Computed values

[SCAN] PtCo₃Cu₂ (space group Cmmm) (remark: doubtful: it includes the strain energy of another functional's geometry): formation energy per atom = 0.08 eV per atom
[PET-OMat-S (machine-learned potential)] PbZnS2 (space group P-4m2) (remark: doubtful: the cell is unstable against strain in DFT): single-crystal elastic constant C11 = 61.37 GPa, single-crystal elastic constant C12 = 28.29 GPa, single-crystal elastic constant C13 = 43.78 GPa, single-crystal elastic constant C33 = 75.44 GPa, single-crystal elastic constant C44 = -21.62 GPa
[DFT-PBE] Mo₂WTaAs₄ (space group Pmm2): mean atomic volume = 16.7 A^3/atom
[DFT-PBEsol] HfZrSnO6 (space group P3m1): theoretical lowest direct band-gap energy E_dir = 2.929 eV
[DFT-PBE] ReMoS₄, 2D sheet, +1.5% in-plane biaxial strain: electronic density of states near the Fermi level (within about 0.2 eV) = 0.592 states/eV per atom, elastic strain energy = 3.444 meV/atom, average in-plane stress σ2D (+ tensile, − compressive) = 1.044 N/m
[BLYP] PtSSe, sheet, +1.5% biaxial strain in its plane: ionization energy = 5.67 eV
[vdW-DF2] ZnSnO₂ (space group P4mm) (remark: doubtful): hole conductivity effective mass (directional harmonic mean) = 1.236 m_0
[DFT-PBE] Ba2SrZr3O9 (space group Cmmm): formation energy per atom = -3.27 eV per atom